Simulation summary

When Al₃As₂Sb (Cm) is calculated with HSE06, the computed minimum direct band gap is 1.819 eV.
We ran SevenNet-0 (machine-learned potential) on a two-dimensional structure of SbNbC₂ (-2.4% in-plane uniaxial strain perpendicular to the shortest lattice vector) and found that its E(ε) − E(0) is 3.033 meV per atom and its uniaxial stress (tension positive) is -1.527 N/m.
We ran PBEsol on a sheet of Fe2SeTe (remark: doubtful) and found that its formation energy per atom is -0.1 eV atom⁻¹.
When PtPd4CoSi3 (Pm) is calculated with WC, the density of states within about 0.2 eV of the Fermi energy is 0.457 states/eV per atom, the spin polarization around the Fermi energy is -41.55 % and the highest spin magnetic moment among all atomic sites is 0.885 Bohr magnetons.